First-principles data

* oxygen vacancy near the a-La2O3/a-HfO2 interface, distance to interface 1 = 2.3 Å, in a-La2O3, La coordination number 4: TASK (remark: one site in one model; a metastable level in HSE06; includes a wider rearrangement of the stack; the same calculation in HSE06 missed its lab check) Fermi level above the amorphous La2O3 VBM at which charge states +1 and 0 have equal formation energy 3.36 eV
* oxygen vacancy with incorporated sulfur near the interface between amorphous La2O3 and the amorphous SiO2 beneath it, 1.8 Å deep in a-La2O3, measured from interface 1: TASK (remark: one site in one model; a metastable level in HSE06; the glass itself may hold the carrier; the defect moves or rebonds away from this site; includes a wider rearrangement of the stack; its depth differs with its charge; the same calculation in HSE06 missed its lab check) Fermi level above the amorphous La2O3 VBM at which charge states +1 and 0 have equal formation energy 0.85 eV, Fermi level above the amorphous La2O3 VBM at which charge states 0 and -1 have equal formation energy 4.60 eV